Calculated properties

r2SCAN predicts that Ti2Ga2Al in Cmc21 has a Drude plasma energy ħΩ_p of 2.70 eV, a root-mean-square Fermi velocity of 2.80 ×10⁵ m/s, a ρλ of 20.7 ×10⁻¹⁶ Ω m², a ħω_p,min of 2.28 eV, a highest plasma frequency ωp in any direction of 3.10 eV and a ρ0λ along the best axis of 16.3 ×10⁻¹⁶ Ω m². r2SCAN gives TiVAl in C2/m an elastic tensor component C46 of -1.3 GPa. r2SCAN predicts that Mn2AsTe in P-6m2 has an atomic volume of 20.9 Å³/atom. r2SCAN predicts that Mg2ScZn3 in #164 has an elastic tensor component C11 of 142 GPa, an elastic tensor component C12 of 36.5 GPa, an elastic tensor component C13 of 24.4 GPa, an elastic tensor component C33 of 148 GPa, an elastic tensor component C44 of 29.8 GPa and an elastic tensor component C14 of 21.5 GPa. r2SCAN predicts that Au11CaIn in #12 has a N(EF) with SOC of 0.29 per eV per atom. r2SCAN predicts that AlCMnY2 in #123 has a shear modulus of 66.2 GPa, a Young's modulus of elasticity of 159 GPa, a Poisson's ratio σ of 0.20, a density of 4.65 g/cm3, an inverse volume compressibility of 87.8 GPa and a universal anisotropy factor AU of 0.52. r2SCAN gives Ni3Zn in #12 an interband ε2 at 3 eV of 9.8 and an interband ε2 at 5 eV of 9.4. r2SCAN predicts that GaIn2PdPt2Zr3 in #38 has a Zr 4d partial density of states at the Fermi level per eV per Zr atom of 0.44, a Pd 4d partial density of states at the Fermi level per eV per Pd atom of 0.075, a Pt 5d partial density of states at the Fermi level per eV per Pt atom of 0.15, an In 5s partial density of states at the Fermi level per eV per In atom of 0.015, an In 5p partial density of states at the Fermi level per eV per In atom of 0.10 and a Ga 4s partial density of states at the Fermi level per eV per Ga atom of 0.015.